First-principles data

Within PBEsol, trigonal BaMgAg2V2O8 [P-3, trigonal] (+2.25% uniaxial strain along [1-100]) is found to have a volume per atom of 13 Å3/atom.